DFT results

compound	case	functional	²⁵Mg NQCC [MHz]	electric field gradient asymmetry parameter	Voronoi atomic spin population ρ [electrons]	s-orbital spin population in the atom's PAW sphere [electrons]	net p-electron spin within the atom's projector augmented-wave sphere [electrons]	d-orbital spin population in the atom's PAW sphere [electrons]
rock-salt magnesium oxide	N_O-V_Mg pair, charge -2, spin 1/2, about C4v symmetry, nucleus: Mg with 5 O at 2.07 to 2.11 Å and 1 N at 2.10 Å, 2.1 Å from the atom with the most spin	HSE06	1.03	0.00	0.057	0.008	0.013	0.007